Computed values

ordered Cd0.2Hg0.4Zn0.4S (R3m) was studied in HSEsol+SOC, where its effective mass of electrons equals 0.13 m0.
Within HSE06+D3, a sheet of InTe (R-3m) (2 layers) is found to have an effective mass of electrons of 0.13 m0.
Sc2In3GaN6 (C2/m) was studied in DFT-r2SCAN, where its effective mass of electrons equals 0.12 m0.
Within DFT-PBEsol, ordered Ga0.8Al0.2P0.8As0.2 (I-4m2) is found to have an effective mass of electrons of 0.36 m0.